First-principles data

| formula | case | theory | remark | result |
|---|---|---|---|---|
| clean TiN (100) facet | bis(cyclopentadienyl)nickel adsorbed, 1.16 nm² cell, gas at 10 Pa | transition-state theory on optB88-vdW//r2SCAN+rVV10 | not checked against measurements; the adsorbed molecule has a nearly broken bond | log10(equilibrium coverage) of the molecularly adsorbed species at 250 °C, as a fraction of sites and with reactions neglected 0.0 |
| amorphous SiO2 surface bearing 4.1 OH groups per nm² | MoCl5 adsorbed on a full inhibitor layer of (dimethylamino)dimethyl(3,3,3-trifluoropropyl)silane (bound by SiMe2(C2H4CF3)(NMe2) + H* → SiC5H10F3* + C2H7N; 2.1 per nm²), less one molecule per cell,, 1.45 nm² cell, gas at 10 Pa | transition-state theory on rev-vdW-DF2//r2SCAN+rVV10 | not checked against measurements; one patch of a glass that a learned potential made; the slab has a lower form; with estimated vibrations | log10(equilibrium coverage) of the molecularly adsorbed species at 400 °C, as a fraction of sites and with reactions neglected -8.4 |
| clean W(110) | (cyclopentadienyl)tris(dimethylamido)hafnium adsorbed on a full inhibitor layer of ethanethiol (bound by EtSH → C2H5S* + ½ H2; 6.1 per nm²), 1.48 nm² cell, gas at 10 Pa | transition-state theory on optB88-vdW//r2SCAN+rVV10 | not checked against measurements; with estimated vibrations | log10(equilibrium coverage) of the molecularly adsorbed species at 250 °C, as a fraction of sites and with reactions neglected -9.0 |
| amorphous HfO2 surface bearing 6.7 OH groups per nm² | tetrakis(dimethylamido)hafnium adsorbed on a full inhibitor layer of p-toluidine (bound by toluidine + OH* → C7H8N* + H2O; 4.2 per nm²), less one molecule per cell,, 1.19 nm² cell, gas at 10 Pa | transition-state theory on r2SCAN+rVV10 | not checked against measurements; one patch of a glass that a learned potential made; with estimated vibrations | log10(equilibrium coverage) of the molecularly adsorbed species at 250 °C, as a fraction of sites and with reactions neglected -7.0 |
| clean Ru(0001) | bis(ethylcyclopentadienyl)ruthenium adsorbed on a full inhibitor layer of 1-octanethiol (bound by OctSH → C8H17S* + ½ H2; 5.7 per nm²), 1.57 nm² cell, gas at 10 Pa | transition-state theory on optB88-vdW//r2SCAN+rVV10 | not checked against measurements; with estimated vibrations | log10(equilibrium coverage) of the molecularly adsorbed species at 250 °C, as a fraction of sites and with reactions neglected -9.3 |
| clean Cu(100) | bis(ethylcyclopentadienyl)ruthenium adsorbed on a full inhibitor layer of butanethiol (bound by BuSH → C4H9S* + ½ H2; 5.9 per nm²), less one molecule per cell,, 1.01 nm² cell, gas at 10 Pa | transition-state theory on r2SCAN+rVV10 | not checked against measurements; crowded by its periodic images; the reference layer relaxed to a lower form; with estimated vibrations | log10(equilibrium coverage) of the molecularly adsorbed species at 250 °C, as a fraction of sites and with reactions neglected -8.5 |
| amorphous Al2O3 surface bearing 7.2 OH groups per nm² | MoCl5 adsorbed on a full inhibitor layer of 1,2-ethanedithiol (bound by ethanedithiol + OH* → C2H5S2* + H2O; 2.7 per nm²), 1.11 nm² cell, gas at 10 Pa | transition-state theory on r2SCAN+rVV10 | not checked against measurements; one patch of a glass that a learned potential made; the reference layer relaxed to a lower form; the slab has a lower form; with estimated vibrations | log10(equilibrium coverage) of the molecularly adsorbed species at 400 °C, as a fraction of sites and with reactions neglected -4.9 |
| clean CoSi2(111) terminated by a Si-Co-Si trilayer | HfCl4 adsorbed on a full inhibitor layer of aniline (bound by aniline → C6H6N* + H*; 3.6 per nm²), 1.10 nm² cell, gas at 10 Pa | transition-state theory on optB88-vdW//r2SCAN+rVV10 | not checked against measurements; with estimated vibrations | log10(equilibrium coverage) of the molecularly adsorbed species at 250 °C, as a fraction of sites and with reactions neglected -6.9 |
| hydroxylated wurtzite ZnO(0001), with 5.6 bridging OH per nm² | MoO2Cl2 adsorbed on a full inhibitor layer of aniline (bound by aniline + OH* → C6H6N* + H2O; 4.9 per nm²), less one molecule per cell,, 1.44 nm² cell, gas at 10 Pa | transition-state theory on rev-vdW-DF2//r2SCAN+rVV10 | not checked against measurements; the polar slab has an unscreened field; with estimated vibrations | log10(equilibrium coverage) of the molecularly adsorbed species at 400 °C, as a fraction of sites and with reactions neglected -12.8 |
| wurtzite CoO(0001) with 5.7 bridging OH per nm² (a model of native cobalt oxide) | bis(ethylcyclopentadienyl)ruthenium adsorbed on a full inhibitor layer of 3-hexyne (bound by hexyne + H* → C6H11*; 2.8 per nm²), less one molecule per cell,, 1.40 nm² cell, gas at 10 Pa | transition-state theory on r2SCAN+rVV10 | not checked against measurements; with estimated vibrations | log10(equilibrium coverage) of the molecularly adsorbed species at 250 °C, as a fraction of sites and with reactions neglected -6.2 |
| hydroxylated monoclinic ZrO2 (-111) surface with a bridging OH density of 4.5 nm⁻² | HfCl4 adsorbed on a full inhibitor layer of acetic acid (bound by AcOH + OH* → C2H3O2* + H2O; 4.5 per nm²), 1.33 nm² cell, gas at 10 Pa | transition-state theory on ωB97M-V//r2SCAN+rVV10 | not checked against measurements; the adsorbed precursor has a lower state, perhaps behind a barrier; with estimated vibrations | log10(equilibrium coverage) of the molecularly adsorbed species at 250 °C, as a fraction of sites and with reactions neglected 0.0 |
| AlN(0001), with NH2 on three in four of the top Al atoms and NH3 on the rest, carrying the product of Ru(PhEt)(Et-chd) → Ru(PhEt)* + Et-chd | H2 adsorbed, 1.00 nm² cell, gas at 10 Pa | transition-state theory on rev-vdW-DF2//r2SCAN+rVV10 | not checked against measurements; includes a rearrangement of the surface; the polar slab has an unscreened field; the precursor's own reaction is doubtful | log10(equilibrium coverage) of the molecularly adsorbed species at 250 °C, as a fraction of sites and with reactions neglected -6.8 |
| amorphous WO3 with an OH density of 4.1 nm⁻², as a model of native W oxide | MoO2Cl2 adsorbed on a full inhibitor layer of trimethoxy(propyl)silane (bound by Si(nPr)(OMe)3 + H* → SiC5H13O2* + CH4O; 2.0 per nm²), 1.46 nm² cell, gas at 10 Pa | transition-state theory on rev-vdW-DF2//r2SCAN+rVV10 | not checked against measurements; one patch of a glass that a learned potential made; with estimated vibrations | log10(equilibrium coverage) of the molecularly adsorbed species at 400 °C, as a fraction of sites and with reactions neglected -10.0 |
| clean Mo(110) | MoF6 adsorbed on a full inhibitor layer of trimethoxy(propyl)silane (bound by Si(nPr)(OMe)3 → SiC5H13O2* + CH2O* + ½ H2; 2.0 per nm²), 1.54 nm² cell, gas at 10 Pa | transition-state theory on r2SCAN+rVV10 | not checked against measurements; it binds more strongly between the inhibitors; the adsorbed precursor is ionized, so this holds only at about one per cell; with estimated vibrations | log10(equilibrium coverage) of the molecularly adsorbed species at 400 °C, as a fraction of sites and with reactions neglected 0.0 |
| Si0.5Ge0.5(100) with Si–Ge dimers each carrying OH on the Si and H on the Ge, the OH alternating sides along the row | MoOCl4 adsorbed, 1.22 nm² cell, gas at 10 Pa | transition-state theory on optB88-vdW//r2SCAN+rVV10 | not checked against measurements; an electron probably moves on adsorption; one random arrangement of the alloy | log10(equilibrium coverage) of the molecularly adsorbed species at 250 °C, as a fraction of sites and with reactions neglected 0.0 |
| bare Pt(111) | MoO2Cl2 adsorbed on a full inhibitor layer of butylphosphonic acid (bound by BuPO3H2 → PC4H10O3* + ½ H2; 4.8 per nm²), 1.67 nm² cell, gas at 10 Pa | transition-state theory on rev-vdW-DF2//r2SCAN+rVV10 | not checked against measurements; with estimated vibrations | log10(equilibrium coverage) of the molecularly adsorbed species at 400 °C, as a fraction of sites and with reactions neglected -9.6 |
| clean Ta(110) | MoCl5 adsorbed on a full inhibitor layer of aniline (bound by aniline → C6H6N* + ½ H2; 2.4 per nm²), 1.23 nm² cell, gas at 10 Pa | transition-state theory on rev-vdW-DF2//r2SCAN+rVV10 | not checked against measurements; the adsorbed precursor is ionized, so this holds only at about one per cell; with estimated vibrations | log10(equilibrium coverage) of the molecularly adsorbed species at 400 °C, as a fraction of sites and with reactions neglected 0.0 |
| clean Co(0001) | MoCl5 adsorbed on a full inhibitor layer of ethanol (bound by EtOH → C2H5O* + ½ H2; 5.4 per nm²), less one molecule per cell,, 1.47 nm² cell, gas at 10 Pa | transition-state theory on r2SCAN+rVV10 | not checked against measurements; the reference layer relaxed to a lower form; with estimated vibrations | log10(equilibrium coverage) of the molecularly adsorbed species at 400 °C, as a fraction of sites and with reactions neglected 0.0 |